Calculated properties

[rev-vdW-DF2] SiH₂I₂ adsorbed on CsCl-type RuSi(110) with Ru/Si termination: shortest bond from adsorbate Si to surface Ru = 2.41 Å, shortest bond from adsorbate H to surface Ru = 1.68 Å, I-Si bond length within the adsorbate = 2.50 Å, longest Si-H bond length within the adsorbate = 1.85 Å